| Compound | Functional | Remark | Result |
|---|---|---|---|
| amorphous Ge₂As₅Se₃ | r2SCAN+rVV10 | a learned potential made the glass | clamped-ion relative permittivity 11.6; ε(0) 15.2 |
| amorphous As22Ga18S60 | r2SCAN+rVV10 | a learned potential made the glass; this method failed its lab check; its conductivities tend to be low | k_AF (T = 600 K) 0.239 W m-1 K-1 |